DFT results

Sc3Co2 (space group #12) by r2SCAN -> d(log moment)/d(log volume) 2.44, K 70.6 GPa
ScZrTiIn (space group #129) by r2SCAN -> d(log moment)/d(log volume) 3.99, K 82.7 GPa
VMn2Al3 (space group P4mm) by r2SCAN -> d(log moment)/d(log volume) 1.31, K 95.3 GPa
Mn4Rh3Pt (space group #166) by r2SCAN -> d(log moment)/d(log volume) 0.37, K 175 GPa
La3Co4Si4 (space group #217) by r2SCAN -> d(log moment)/d(log volume) 2.79, K 104 GPa
Sr2NiAsO6 (space group #225) by r2SCAN+U -> d(log moment)/d(log volume) 0.06, K 141 GPa
MnInSn2Se5 (space group #36) by r2SCAN+rVV10 -> d(log moment)/d(log volume) 0.10, K 20.6 GPa
Mn6N (space group #12) by r2SCAN -> d(log moment)/d(log volume) 0.71, K 85.5 GPa
ScFe4Sn6 (space group #121) by r2SCAN -> d(log moment)/d(log volume) 0.97, K 76.5 GPa
Y2MnCoSi2C (space group Cm) by r2SCAN -> d(log moment)/d(log volume) 4.08, K 112 GPa
Ti5VIr6 (space group #71) by r2SCAN -> d(log moment)/d(log volume) 1.99, K 244 GPa
AgCrTe4 (space group P2/m) by r2SCAN+rVV10 -> d(log moment)/d(log volume) 0.48, K 34.6 GPa
BaNiRuAs2 (space group #119) by r2SCAN -> d(log moment)/d(log volume) 9.90, K 72.4 GPa
Sc5ZrIn2 (space group Pbam) by r2SCAN -> d(log moment)/d(log volume) 0.51, K 69.8 GPa
Nb3Ru4Ga (space group #166) by r2SCAN -> d(log moment)/d(log volume) 14.1, K 245 GPa
BaTi2F11 (space group #46) by r2SCAN -> d(log moment)/d(log volume) 0.05, K 32.5 GPa
Co4AgGa5 (space group P4/mmm) by r2SCAN -> d(log moment)/d(log volume) 1.87, K 146 GPa
ZrTi3Zn4 (space group #123) by r2SCAN -> d(log moment)/d(log volume) 9.79, K 113 GPa
Fe4Co (space group #69) by r2SCAN -> d(log moment)/d(log volume) 0.47, K 191 GPa
Y2InN (space group #63) by r2SCAN -> d(log moment)/d(log volume) 0.15, K 91.0 GPa
EuAl2Ge (space group #62) by r2SCAN -> d(log moment)/d(log volume) 0.02, K 59.6 GPa
Ba8SrIn4N (space group #87) by r2SCAN -> d(log moment)/d(log volume) 0.85, K 18.7 GPa
Cr3Ti4(PO4)6 (space group #2) by r2SCAN+U -> d(log moment)/d(log volume) 0.13, K 119 GPa
Ni2Ir (space group #63) by r2SCAN -> d(log moment)/d(log volume) 5.51, K 231 GPa